orthorhombic W<sub>4</sub>MnCr<sub>7</sub>Ge<sub>2</sub>Si<sub>2</sub> (space group Fmm2) was studied in HSEsol (remark: doubtful: it includes the strain energy of another functional's geometry), where its energy of mixing from W2Mn4GeSi and W2Cr4GeSi in the P4/mmm structure equals -37.90 meV/atom.